Computed values

alpha-GaN, Mo_i, charge +2, spin 1, about Cs symmetry, nucleus: Mo with 6 N at 2.08 to 2.43 Å and 5 Ga at 2.31 to 2.69 Å, part of the defect and with the most spin by r2SCAN on HSE06 geometries (remark: transition-metal guests' couplings missed their lab check; the orbital term is left out, and may be large) => isotropic ⁹⁵Mo hyperfine coupling a 74.3 MHz, molybdenum-95 axial hyperfine coupling b (A∥ = a + 2b) -9.87 MHz